First-principles data

Li2AgAl (Fm-3m)
functional: DFT-PBE
density of states within about 0.2 eV of the Fermi energy: 0.311 states/eV per atom
Fermi velocity averaged over the Fermi surface: 10.30 10⁵ m/s
Voigt–Reuss–Hill shear modulus: 19.49 GPa
VRH Young's modulus: 50.94 GPa
elastic tensor component C11: 48.69 GPa
elastic tensor component C12: 41.52 GPa

orthorhombic O8 Sn1 Ti2 Zr1 (Pmm2), pressurized to 6 GPa
functional: SevenNet-l3i5 (machine-learned potential)
V/N: 10.7 A^3/atom